Simulation summary

PET-OMat-S (machine-learned potential) run on WNbGeSi3 (Amm2, no. 38), ε_biax = +3.6% in the (100) plane, all other strains zero finished: energy relative to the unstrained cell = 52.17 meV/atom, mean in-plane stress, positive in tension = 14.24 GPa
GFN1-xTB (tight binding) run on AlB5N6 (Cm, no. 8), ε_biax = -3.6% in the (100) plane, all other strains zero finished: energy relative to the unstrained cell = 46.20 meV/atom, mean in-plane stress, positive in tension = -32.92 GPa
GGA-PBEsol run on lithium barium nitride (Li4BaN2) (I4_1/amd, no. 141), (110) in-plane biaxial strain of +1% finished: energy relative to the unstrained cell = 0.635 meV/atom, mean in-plane stress, positive in tension = 0.844 GPa
SevenNet-l3i5+D3(BJ) (machine-learned potential) run on Hf4ZrSe10 (P-3m1), -2.4% biaxial strain in the (0001) plane finished: energy relative to the unstrained cell = 10.76 meV/atom, mean in-plane stress, positive in tension = -3.005 GPa
r2SCAN+rVV10 run on SnGeO2 (P4/nmm, no. 129), (001) in-plane biaxial strain of -1.5% finished: energy relative to the unstrained cell = 5.496 meV/atom, mean in-plane stress, positive in tension = -3.641 GPa
GFN1-xTB (tight binding) run on Ti3HfC2N2 (Pmm2, no. 25), -1.5% [010] uniaxial strain finished: energy relative to the unstrained cell = 2.341 meV/atom, uniaxial stress, positive in tension = -5.787 GPa
MACE-MPA-0 (machine-learned potential) run on Sc4InN5 (R-3m), -0.8% biaxial strain in the (0001) plane finished: energy relative to the unstrained cell = 2.217 meV/atom, mean in-plane stress, positive in tension = -3.790 GPa
GGA-PBE run on InBP2 (P-4m2, no. 115), ε_biax = +3% in the (001) plane, all other strains zero finished: energy relative to the unstrained cell = 18.41 meV/atom, mean in-plane stress, positive in tension = 5.344 GPa
GGA-PBEsol run on Ge5SiN8 (R-3m), -2.4% biaxial strain in the (0001) plane finished: energy relative to the unstrained cell = 23.31 meV/atom, mean in-plane stress, positive in tension = -16.78 GPa
EAM (force field) run on intermetallic Fe6CoPt (P4/mmm, no. 123), -3% [110] uniaxial strain finished: energy relative to the unstrained cell = 4.180 meV/atom, uniaxial stress, positive in tension = -3.748 GPa
DFT-LDA run on tin silicide (Sn2Si3) (C2/m, no. 12), under +1.2% shear between [001] and [010] finished: energy relative to the unstrained cell = 0.605 meV/atom, shear stress = 0.667 GPa
PET-MAD-S 1.6 (machine-learned potential) run on Tl3SbTe3 (R3m, no. 160), under +1.5% shear between [1-100] and [0001] finished: energy relative to the unstrained cell = 0.125 meV/atom, shear stress = 0.075 GPa
PET-OMat-S (machine-learned potential) run on Cu2Mn2GeSb (Pmm2, no. 25), (100) in-plane biaxial strain of -1% finished: energy relative to the unstrained cell = 1.188 meV/atom, mean in-plane stress, positive in tension = -1.280 GPa
GGA-PBEsol run on TiPO4 (Cmcm, no. 63), ε_biax = +1% in the (010) plane, all other strains zero finished: energy relative to the unstrained cell = 1.811 meV/atom, mean in-plane stress, positive in tension = 3.175 GPa
PET-OMat-S (machine-learned potential) run on VHf3CN3 (Amm2, no. 38), under +4.5% shear between [010] and [001] finished: energy relative to the unstrained cell = 9.887 meV/atom, shear stress = 6.270 GPa
GGA-PBEsol run on normal spinel Al2MgO4, (001) in-plane biaxial strain of -1% finished: energy relative to the unstrained cell = 1.618 meV/atom, mean in-plane stress, positive in tension = -2.545 GPa